Simulation summary

| Compound | Space group | Theory | Formation energy [eV/atom] |
|---|---|---|---|
| tetragonal Mg3ZrCu2Hg2 | P4mm, #99 | DFT (r2SCAN) | -0.2 |